formula & space group & case & theory & remark & result \\
\hline
LiSr$_{2}$AuO$_{4}$ & P4/mmm & - & AM05 & - & calculated direct gap E$_{g}$,dir 1.306 eV \\
Ag2NiGeS4 & I-4 & - & r2SCAN meta-GGA & doubtful: the run may have ended in a false, metastable or unconverged electronic or spin state & density of states within about 0.2 eV of the Fermi energy 0.407 states/eV per atom; spin polarization near the Fermi level -99.15 % \\
Co$_{2}$HfSi$_{2}$ & I4/mmm & - & r2SCAN meta-GGA & - & c-axis resistivity–mean free path product 8.518 10⁻¹⁶ Ω m² \\
ordered Sr$_{0.5}$Ca$_{0.5}$SnN$_{2}$ & P4mm & - & DFT-LDA & doubtful & orientationally averaged effective hole mass (harmonic average) 0.785 m₀ \\
K$_{3}$Ag$_{3}$Bi$_{2}$ & R$\bar{3}$m & - & DFT (PBEsol) & doubtful & orientationally averaged effective hole mass (harmonic average) 0.472 m₀ \\
RbKSeS & P3m1 & - & DFT (PBEsol) & - & orientationally averaged effective hole mass (harmonic average) 1.784 m₀; Hill-averaged shear modulus G$_{H}$ 9.49 GPa; modulus of elasticity (Hill average) 24.03 GPa; elastic stiffness constant C$_{11}$ 35.61 GPa; elastic stiffness constant C$_{12}$ 18.36 GPa \\
TiCoSi & P-62m & +1.2% uniaxial strain along [11-20] & DFT (PBEsol) & - & density of states within about 0.2 eV of the Fermi energy 0.751 states/eV per atom; E(ε) − E(0) 1.534 meV atom⁻¹; longitudinal stress in uniaxial tension (+) or compression (−) 2.993 GPa \\
ordered Hg$_{0.5}$Zn$_{0.5}$S$_{0.5}$Te$_{0.5}$ & I2$_{1}$2$_{1}$2$_{1}$ & +0.75% [001] uniaxial strain & Stillinger-Weber (force field) & - & E(ε) − E(0) 0.228 meV atom⁻¹; longitudinal stress in uniaxial tension (+) or compression (−) 0.365 GPa \\
RbCdIrIBr$_{3}$Cl$_{2}$ & P1 & - & DFT (PBEsol) & - & average high-frequency dielectric constant 3.796; polarization-averaged long-wavelength refractive index 1.948 \\
LiTe & P$\bar{1}$ & - & evGW0@r2SCAN & - & calculated E$_{g}$ 1.00 eV \\
ordered Ga$_{0.4}$Al$_{0.6}$P & R3m & at a pressure of 4 GPa & MACE-MPA-0 (machine-learned potential) & - & cell volume per atom 19.9 Å³ per atom \\
IrAg$_{2}$Co$_{3}$ & P2/m & - & r2SCAN meta-GGA & - & crystal density 11.65 g cm⁻³; average distance from each atom to its closest neighbor 2.520 Å; unit-cell parameter a 4.501 Å; unit-cell parameter b 2.783 Å; lattice constant c 6.720 Å; conventional unit cell angle β 98.02 deg \\
InAl$_{2}$As$_{3}$ & Imm2 & -3.6% biaxial strain parallel to (001), zero out-of-plane strain & DFT (PBEsol) & - & wavenumber of the lowest-lying optical phonon at the Brillouin zone centre (negative if imaginary) 52.78 1/cm \\
ScFePt$_{2}$ & C2/m & - & HISS & - & cell volume per atom 15.6 Å³ per atom \\
ordered AlAs$_{0.25}$P$_{0.75}$ & Pmm2 & - & MACE-MPA-0 (machine-learned potential) & - & ΔH$_{f}$ -0.60 eV atom⁻¹ \\
FeSeS & Pmn2$_{1}$ & - & vdW-DF-C09 & - & ΔH$_{f}$ -0.60 eV atom⁻¹ \\
ordered Cd$_{0.2}$Hg$_{0.8}$Se$_{0.2}$Te$_{0.8}$ & R3m & +1.5% biaxial strain parallel to (11$\bar{2}$0) & r2SCAN meta-GGA & - & unit-cell parameter a 4.633 Å; lattice constant c 56.92 Å; crystal density 7.185 g cm⁻³; average distance from each atom to its closest neighbor 2.802 Å; shortest Hg–neighbor distance in the first coordination shell 2.762 Å; largest Hg–ligand distance in the first coordination shell 2.870 Å \\
Rb2LuScS4 & P-3m1 & - & WC & - & effective mass of electrons 0.77 m₀ \\
Nb3Ru6Mn2Fe & Immm & - & r2SCAN meta-GGA & - & cell volume per atom 14.7 Å³ per atom \\
CsLi$_{2}$Sb & Amm2 & - & DFT (PBEsol) & - & wavenumber of the lowest-lying optical phonon at the Brillouin zone centre (negative if imaginary) 15.98 1/cm \\
Na$_{2}$CaSnBr$_{6}$ & R3 & - & DFT (PBEsol) & - & elastic stiffness constant C$_{13}$ 17.99 GPa; elastic stiffness constant C$_{33}$ 29.07 GPa; elastic stiffness constant C$_{44}$ 9.85 GPa; Poisson's ratio (Hill) 0.348; longitudinal acoustic velocity (polycrystalline average) 2.945 km/s; polycrystalline transverse sound velocity 1.420 km/s \\
Ge$_{3}$S$_{5}$Te & P31m & - & vdW-DF3-opt1 & - & cell volume per atom 20.9 Å³ per atom \\
Lu$_{3}$Zr & Pm$\bar{3}$m & - & SOGGA & - & density of states within about 0.2 eV of the Fermi energy 1.307 states/eV per atom \\
CsScTe$_{2}$ & R3m & - & r2SCAN meta-GGA & - & cell volume per atom 36.4 Å³ per atom \\